cubic TaKO3, under biaxial strain of +1.6% in the (111) plane
functional: r²SCAN
remark: doubtful
hole effective mass (harmonic mean over directions): 1.516 m₀

Na2Cu2TeO6 in C2/m, +1% uniaxial strain along [001]
functional: PBEsol
remark: doubtful
hole effective mass (harmonic mean over directions): 4.949 m₀